{"compound": "BiNiPoO6", "space_group": "P-31c", "method": "r²SCAN+U", "magnitude of ms(Ni) with SOC [Bohr magnetons]": 1.63}
{"compound": "monoclinic Na2PbSe4U", "space_group": "P2/m, No. 10", "method": "r²SCAN+rVV10", "magnitude of ms(U) with SOC [Bohr magnetons]": 1.89}
{"compound": "monoclinic GdO12Ta4", "space_group": "Pm, No. 6", "method": "DFT-r2SCAN", "magnitude of ms(Gd) with SOC [Bohr magnetons]": 6.84, "total spin moment M_spin with spin–orbit coupling (SOC) [μB per formula unit]": 7.97}
{"compound": "tetragonal F2Na2O5U2", "space_group": "I4/mmm, No. 139", "method": "r²SCAN+U", "magnitude of ms(U) with SOC [Bohr magnetons]": 0.83}
{"compound": "K3Ca2PuO6", "space_group": "C2/m", "method": "DFT-r2SCAN", "magnitude of ms(Pu) with SOC [Bohr magnetons]": 2.59}
{"compound": "rhombohedral Ce3Rb3Se8Th", "space_group": "R-3m, No. 166", "method": "r²SCAN+rVV10", "magnitude of ms(Ce) with SOC [Bohr magnetons]": 1.00, "total spin moment M_spin with spin–orbit coupling (SOC) [μB per formula unit]": 0.99}
{"compound": "monoclinic Na2PaS6Ti2", "space_group": "C2/m, No. 12", "method": "DFT-r2SCAN", "magnitude of ms(Pa) with SOC [Bohr magnetons]": 0.41, "magnitude of ms(Ti) with SOC [Bohr magnetons]": 0.92}
{"compound": "tetragonal BaBiCuLaO5", "space_group": "P4mm, No. 99", "method": "DFT-r2SCAN", "magnitude of ms(Cu) with SOC [Bohr magnetons]": 0.48}
{"compound": "monoclinic O8P2SnYb", "space_group": "C2/c, No. 15", "method": "DFT-r2SCAN", "magnitude of ms(Yb) with SOC [Bohr magnetons]": 0.10, "total spin moment M_spin with spin–orbit coupling (SOC) [μB per formula unit]": 0.08}
{"compound": "Cs2RuI2F4", "space_group": "C2/m", "method": "r²SCAN+rVV10", "magnitude of ms(Ru) with SOC [Bohr magnetons]": 1.18, "total spin moment M_spin with spin–orbit coupling (SOC) [μB per formula unit]": 1.98}
{"compound": "hexagonal AuCr2HS4", "space_group": "P-6m2, No. 187", "method": "DFT-r2SCAN", "magnitude of ms(Cr) with SOC [Bohr magnetons]": 2.75}
{"compound": "tetragonal FeIr2V", "space_group": "P4/mmm, No. 123", "method": "DFT-r2SCAN", "magnitude of ms(V) with SOC [Bohr magnetons]": 1.10, "magnitude of ms(Fe) with SOC [Bohr magnetons]": 2.84, "magnitude of ms(Ir) with SOC [Bohr magnetons]": 0.15, "total spin moment M_spin with spin–orbit coupling (SOC) [μB per formula unit]": 1.83}
{"compound": "PuGa6", "space_group": "P4/nbm", "method": "DFT-r2SCAN", "magnitude of ms(Pu) with SOC [Bohr magnetons]": 4.95}
{"compound": "monoclinic CCrSi2WY2", "space_group": "Cm, No. 8", "method": "DFT-r2SCAN", "magnitude of ms(Cr) with SOC [Bohr magnetons]": 0.98, "total spin moment M_spin with spin–orbit coupling (SOC) [μB per formula unit]": 0.72}
{"compound": "Co2Pt", "space_group": "I41/amd", "method": "DFT-r2SCAN", "magnitude of ms(Co) with SOC [Bohr magnetons]": 2.09, "magnitude of ms(Pt) with SOC [Bohr magnetons]": 0.33, "total spin moment M_spin with spin–orbit coupling (SOC) [μB per formula unit]": 4.25}
{"compound": "Sc2IrO6", "space_group": "P42/mnm", "method": "DFT-r2SCAN", "magnitude of ms(Ir) with SOC [Bohr magnetons]": 1.02, "magnitude of ms(O) with SOC [Bohr magnetons]": 0.14}